Computed values

With HSE06, we obtain for Sc2In10CN11 (space group P1) a computed largest E_g near the Fermi energy of 1.386 eV, a computed energy separation between the highest filled and lowest empty states of 1.386 eV and a largest on-site spin moment of 0.597 μ_B.